Computed values

Formula; Space group; Functional; Remark; E_f [eV atom⁻¹]
RbScTe2; P63/mmc; DFT-LDA; -; -1.28
VNi₂Al₃; P4/mmm; r²SCAN+rVV10; doubtful: it includes the strain energy of another functional's geometry; -0.55
GeSb₂SeTe₃; R3m; vdW-DF2; -; -0.14
MgCdZnSe₃; Imm2; r²SCAN+D3(BJ); doubtful: it includes the strain energy of another functional's geometry; -0.99
GaSiCN; P3m1; RPA@r²SCAN; -; -0.52
ScTaAu8; P4/m; HSE06 hybrid DFT; -; -0.30
Au₂AgSn₂; P3̄m1; PET-OMAD-S (machine-learned potential); -; -0.11
In2Al; I4/mcm; optB88-vdW; doubtful: it includes the strain energy of another functional's geometry; 0.07